DFT results

Task: estimate the DFT-r2SCAN result for a Zn atom (neighbours O at 1.93, 1.97, 2.05 and 2.11 Å; H at 1.73 Å; nearest metal In at 3.16 Å; 1.73 Å from the defect) at interstitial H (charge 0; as H on metal; nearest metals Zn at 1.7 Å, Zn at 2.7 Å, Zn at 2.8 Å, Ga at 2.9 Å and Zn at 3.0 Å) in InGaZnO₄ with an amorphous structure (remark: a learned potential made the glass; this form is never the stable one in HSE06).
Answer: s-like net spin within the atom's PAW radius 0.000 electrons, p-electron spin moment of the atom within its PAW sphere 0.008 electrons and d-orbital spin population in the atom's PAW sphere 0.083 electrons